Computed values

TiZr$_{2}$HfO$_{8}$ in P$\bar{4}$2m, tetragonal, at 10 GPa / PBEsol / volume strain ε$_{V}$: -3.911 %
TiHfPb$_{2}$O$_{6}$ in P4/mmm, tetragonal, at 2 GPa / PBE / volume strain ε$_{V}$: -1.159 %
Ge$_{5}$Si$_{3}$ in P3m1, trigonal, at 0.5 GPa / PBE / volume strain ε$_{V}$: -0.689 %
TiCu in P-6m2, at 5 GPa / PBEsol / volume strain ε$_{V}$: -3.720 %
alpha-quartz-type CO$_{2}$, at 10 GPa / PBEsol / volume strain ε$_{V}$: -4.639 %
alpha-Ge$_{3}$N$_{4}$, at 8 GPa / PBEsol / volume strain ε$_{V}$: -4.217 %
alpha-Al2O3 in R-3c, at 5 GPa / PBEsol / volume strain ε$_{V}$: -1.941 %
Ni$_{2}$Co$_{5}$SiGe$_{3}$ in P$\bar{6}$m2, hexagonal, at 3 GPa / PBEsol / volume strain ε$_{V}$: -1.443 %